* Hf3Si2 in #127, Sb_Si center, 1 in 12: r²SCAN+SOC N(E) within ~0.4 eV of EF 0.599 states/eV per atom
* Ba2Ag4BiAs3 in P-4m2, neutral Ag interstitial, 30-atom cell: DFT (LDA) N(E) within ~0.4 eV of EF 0.230 states/eV per atom
* In5CoSm in #123: BEEF-vdW (remark: not the ground state) N(E) within ~0.4 eV of EF 1.253 states/eV per atom, spin polarisation near the Fermi level 64.73 %, largest local spin magnetic moment μ_spin 5.476 μ_B
* InCo2Sc in #123: BEEF-vdW N(E) within ~0.4 eV of EF 0.516 states/eV per atom
* MoVS4, I substituting for S (next to 2 Mo and 1 V) in a sheet, 1 in 24: DFT-PBEsol N(E) within ~0.4 eV of EF 0.483 states/eV per atom
* Ti4MgS8 in #166: AM05 N(E) within ~0.4 eV of EF 0.504 states/eV per atom
* Bi2In3Ca in #15: MS-B86bl N(E) within ~0.4 eV of EF 0.406 states/eV per atom
* WHfSi in #62, Sb_Si center, 1 in 8: SCAN+rVV10 N(E) within ~0.4 eV of EF 0.415 states/eV per atom
* Zn11PdLa in #2, In_Zn center (next to 1 Pd and 9 Zn), 1 in 22: hybrid DFT (HSE06) N(E) within ~0.4 eV of EF 0.273 states/eV per atom
* NpAl4 in Imma: hybrid DFT (HSE06) (remark: not the ground state) N(E) within ~0.4 eV of EF 0.294 states/eV per atom, spin polarisation near the Fermi level -0.48 %, largest local spin magnetic moment μ_spin 3.585 μ_B
* AlMg3Sr4 in #123, neutral Mg_Sr center (8-fold site), 32-atom cell: DFT (LDA) N(E) within ~0.4 eV of EF 0.820 states/eV per atom
* In10NiLa2 in #139: optPBE-vdW (remark: doubtful) N(E) within ~0.4 eV of EF 0.510 states/eV per atom
* Ni2Pt2Fe3 in #2: HSE03 (remark: doubtful: the cells may be in different spin or electronic states, so their differences needn't come from the stated change) N(E) within ~0.4 eV of EF 0.416 states/eV per atom, spin polarisation near the Fermi level -47.95 %, largest local spin magnetic moment μ_spin 3.357 μ_B
* Al4Pd3PtCa2 in #115, neutral V_Pt center, 40-atom cell: DFT-PBEsol N(E) within ~0.4 eV of EF 0.456 states/eV per atom
* ZrPd2Cu in Pmmn, Ti substituting for Zr, 1 in 8: DFT-PBEsol N(E) within ~0.4 eV of EF 0.446 states/eV per atom
* Co8W in #139: DFT-PBEsol N(E) within ~0.4 eV of EF 1.263 states/eV per atom, spin polarisation near the Fermi level -43.76 %, largest local spin magnetic moment μ_spin 1.287 μ_B